## amorphous InGaZnO4 of low density (4.75 g/cm³), O atom (bonded to 2 Ga and 1 Zn at 1.85 to 2.22 Å), defect-free, quenched sample 5
LAK on r2SCAN geometries results
remark: such values missed their lab check; a learned potential made the glass
¹⁷O quadrupole coupling constant (C_Q): 5.62 MHz

## amorphous mixed oxide of indium, gallium and zinc in the atomic proportions 4:2:3, O atom (bonded to 1 In, 1 Ga and 1 Zn at 1.83 to 2.10 Å), defect-free, melt-quenched sample 4
r2SCAN results
remark: such values missed their lab check; a learned potential made the glass
¹⁷O quadrupole coupling constant (C_Q): 4.73 MHz
η_Q: 0.19

## amorphous In-Ga-Zn oxide (In:Ga:Zn = 2:3:1), O atom (bonded to 2 In, 1 Ga and 1 Zn at 1.96 to 2.48 Å), defect-free, quenched sample 2
r2SCAN results
remark: such values missed their lab check; a learned potential made the glass
¹⁷O quadrupole coupling constant (C_Q): 3.66 MHz
η_Q: 0.86

## amorphous indium-gallium oxide (1:1 In:Ga), O atom (bonded to 1 In and 2 Ga; 2.71 Å from the defect) at an O vacancy holding one H (charge +1; as H on metal; the missing O was bonded to 1 In and 2 Ga; nearest metals Ga at 1.7 Å, In at 2.2 Å, Ga at 2.8 Å, In at 3.4 Å and Ga at 3.6 Å)
r2SCAN results
remark: such values missed their lab check; a learned potential made the glass; includes a lasting rearrangement of the glass
¹⁷O quadrupole coupling constant (C_Q): 4.54 MHz
η_Q: 0.45

## amorphous In-Ga-Zn oxide (In:Ga:Zn = 3:1:1), O atom (bonded to 3 In and 1 Ga; 3.46 Å from the defect) at an O vacancy holding two H (charge +2; as one H on metal and a hydroxyl; the missing O was bonded to 3 In; nearest metals In at 1.8 Å, In at 2.5 Å, In at 2.7 Å, Zn at 3.3 Å and In at 3.5 Å)
r2SCAN results
remark: such values missed their lab check; a learned potential made the glass
¹⁷O quadrupole coupling constant (C_Q): -2.47 MHz
η_Q: 0.62

## amorphous In-Zn oxide (In:Zn = 1:1), O atom (bonded to 2 In and 1 Zn at 1.92 to 2.14 Å), defect-free, quenched sample 1
LAK on r2SCAN geometries results
remark: such values missed their lab check; a learned potential made the glass
¹⁷O quadrupole coupling constant (C_Q): 4.12 MHz

## amorphous In-Ga-Zn oxide (In:Ga:Zn = 3:1:2), O atom (bonded to 2 In and 2 Ga; 2.69 Å from the defect) at interstitial H (charge -1; as H on metal; nearest metals Ga at 1.7 Å, In at 1.9 Å, Zn at 2.2 Å, Ga at 3.0 Å and In at 3.4 Å)
LAK on r2SCAN geometries results
remark: such values missed their lab check; a learned potential made the glass; the structure isn't a minimum in HSE06; usually not the lowest form at this charge
¹⁷O quadrupole coupling constant (C_Q): -3.11 MHz

## amorphous Ga2O3, O atom (bonded to 3 Ga at 1.85 to 1.93 Å) (the higher in coupling of 2 such), defect-free, quenched sample 3
LAK on r2SCAN geometries results
remark: such values missed their lab check; a learned potential made the glass
¹⁷O quadrupole coupling constant (C_Q): 5.47 MHz

## amorphous mixed oxide of indium, gallium and zinc in the atomic proportions 2:1:1, O atom (bonded to 3 In and 1 Zn; 3.83 Å from the defect) at interstitial H (charge +1; as a hydroxyl; nearest metals Ga at 2.4 Å, In at 2.5 Å, Zn at 2.6 Å, In at 2.6 Å and Zn at 3.0 Å)
LAK on r2SCAN geometries results
remark: such values missed their lab check; a learned potential made the glass
¹⁷O quadrupole coupling constant (C_Q): -2.17 MHz

## amorphous mixed oxide of indium, gallium and zinc in the atomic proportions 5:1:3, O atom (bonded to 3 In; 2.94 Å from the defect) at an O vacancy holding one H (charge -1; as H on metal; the missing O was bonded to 2 In, 1 Ga and 1 Zn; nearest metals In at 1.8 Å, In at 1.9 Å, In at 2.7 Å, In at 3.3 Å and Ga at 3.6 Å)
LAK on r2SCAN geometries results
remark: such values missed their lab check; a learned potential made the glass; it may ionize in a larger cell; metals trap two of the electrons, and in HSE06 such forms are almost never as stable as charge +1
¹⁷O quadrupole coupling constant (C_Q): 5.12 MHz

## amorphous mixed oxide of indium, gallium and zinc in the atomic proportions 1:1:2, O atom (bonded to 1 In, 2 Ga and 1 Zn; 3.08 Å from the defect) at an O vacancy holding one H (charge +1; as H on metal; the missing O was bonded to 1 In and 2 Zn; nearest metals Zn at 1.8 Å, In at 2.0 Å, Zn at 2.8 Å, Zn at 2.9 Å and Zn at 3.0 Å)
LAK on r2SCAN geometries results
remark: such values missed their lab check; a learned potential made the glass
¹⁷O quadrupole coupling constant (C_Q): 3.28 MHz

## amorphous mixed oxide of indium, gallium and zinc in the atomic proportions 1:2:1, O atom (bonded to 2 In and 1 Ga at 1.94 to 2.14 Å), defect-free, melt-quenched sample 3
LAK on r2SCAN geometries results
remark: such values missed their lab check; a learned potential made the glass
¹⁷O quadrupole coupling constant (C_Q): 2.85 MHz

## amorphous mixed oxide of indium, gallium and zinc in the atomic proportions 5:1:6, O atom (neighbours Zn at 1.95 Å (which has 4 O), Zn at 1.98 Å (4 O), Zn at 1.99 Å (3 O), Zn at 2.00 Å (4 O); 2.34 Å from the defect) at an O vacancy (charge 0; the missing O was bonded to 1 In and 3 Zn; nearest metals In at 1.5 Å, Zn at 1.8 Å, Zn at 1.9 Å, Zn at 2.6 Å and Zn at 3.0 Å)
HSE06 on r2SCAN geometries results
remark: such values missed their lab check; a learned potential made the glass
¹⁷O quadrupole coupling constant (C_Q): -3.54 MHz
η_Q: 0.59

## amorphous mixed oxide of indium, gallium and zinc in the atomic proportions 2:2:1, O atom (bonded to 2 In and 1 Ga; 3.92 Å from the defect) at interstitial H (charge +1; as a hydroxyl; nearest metals Zn at 2.3 Å, In at 2.5 Å, Zn at 2.6 Å, In at 2.6 Å and In at 2.8 Å)
LAK on r2SCAN geometries results
remark: such values missed their lab check; a learned potential made the glass
¹⁷O quadrupole coupling constant (C_Q): 5.46 MHz

## amorphous gallium-zinc oxide (1:1 Ga:Zn), O atom (bonded to 3 Ga; 2.76 Å from the defect) at an O vacancy holding one H (charge +1; as H on metal; the missing O was bonded to 2 Ga and 1 Zn; nearest metals Zn at 1.9 Å, Ga at 2.1 Å, Ga at 2.2 Å, Ga at 3.2 Å and Zn at 3.2 Å)
LAK on r2SCAN geometries results
remark: such values missed their lab check; a learned potential made the glass
¹⁷O quadrupole coupling constant (C_Q): 5.89 MHz

## amorphous indium-gallium oxide (1:5 In:Ga), O atom (neighbours Ga at 1.89 Å (which has 5 O), In at 2.11 Å (6 O), In at 2.14 Å (5 O); 2.81 Å from the defect) at an O vacancy holding one H (charge -1; as H on metal; the missing O was bonded to 1 In and 2 Ga; nearest metals Ga at 1.9 Å, In at 2.0 Å, Ga at 2.4 Å, Ga at 3.4 Å and Ga at 3.6 Å)
LAK on r2SCAN geometries results
remark: such values missed their lab check; a learned potential made the glass; metals trap two of the electrons, and in HSE06 such forms are almost never as stable as charge +1
¹⁷O quadrupole coupling constant (C_Q): 3.09 MHz
η_Q: 0.54